First-principles data

polar o-phase (Pca21) Hf0.5Zr0.5O2 (101) film with 7 layers of metal ions and vacuum on both sides, [001] polar axis, Hf and Zr on alternating atomic planes, pristine surfaces / r2SCAN+rVV10 (remark: not checked against measurements; includes the effect of the field from its faces' net charge) / excess stress per surface in the direction of the 5.04 Å cell edge (positive values tensile) -3.05 N/m / surface excess stress per side of the slab, at right angles to the 5.04 Å cell axis (negative if compressive) 1.99 N/m / excess shear stress abs(σ12) per slab surface (axis 1 along the 5.04 Å lattice vector) 0.03 N/m